O vacancy whose neighbors include 2 N in place of 2 O, near the interface of a-SiO₂ on a-InGaZnO₄, 0.3 Å into the amorphous SiO2 from interface 1 by hybrid DFT (HSE06) (remark: one site in one model; a metastable level; involves a charge at which two N have bonded as N2 or its anion; the defect moves or rebonds away from this site; includes a wider rearrangement of the stack; this method missed its lab check) -> transition level above valence band of amorphous InGaZnO4 (+2/+1) 2.18 eV
O-vacancy defect with NH added, near the a-Al₂O₃/a-InGaZnO₄ heterointerface, 0.2 Å into the amorphous InGaZnO4 from interface 1 by TASK (remark: one site in one model; a metastable level in HSE06; the glass itself may hold the carrier; the passivant doesn't stay bonded at the defect; includes a wider rearrangement of the stack; an unsure charge correction; the same calculation in HSE06 missed its lab check) -> transition level above valence band of amorphous InGaZnO4 (+5/+4) 0.81 eV
V_Ga decorated with H near the a-HfO₂/a-InGaZnO₄ interface, 1.0 Å into the amorphous InGaZnO4 from interface 1 by hybrid DFT (HSE06) (remark: one site in one model; a metastable level; the glass itself may hold the carrier; includes a wider rearrangement of the stack; an unsure charge correction; this method missed its lab check) -> transition level above valence band of amorphous InGaZnO4 (+3/+2) 1.81 eV